Simulation summary

r²SCAN run on Ba3Fe2PbO9 (P-3m1), neutral O vacancy (next to 2 Fe), 30-atom cell, from the pure elements finished: E_f = 1.32 eV
r²SCAN run on ScIn3S6 (P21/m), neutral vacancy on the sulfur sublattice (site 5 of 6), 40-atom supercell, elemental reference states finished: E_f = 3.25 eV
PBEsol run on LiSc2NbN4 (Fmm2), neutral vacancy on the lithium sublattice, 32-atom supercell, elemental reference states finished: E_f = 3.61 eV
PBEsol run on BaBe2N2 (I4/mcm), neutral interstitial nitrogen, 30-atom supercell, elemental reference states finished: E_f = 1.59 eV